At the DD-RSH-CAM with spin-orbit coupling level, Ta₃InCdHgTl₂O₁₄ [No. 2] shows a calculated excess of the least direct gap over the band gap by DD-RSH-CAM of 0.11 eV.

At the r²SCAN+U level, Oᵢ in Co₃CaAs₈O₁₆ [No. 10] shows a binding energy of one added O atom of 1.13 eV, a volume that one added O atom takes up of 2.0 Å³, a change of the cell's net moment with one O atom added of 0.00 μB and a size of the change of volume on adding one O atom of 2.0 Å³.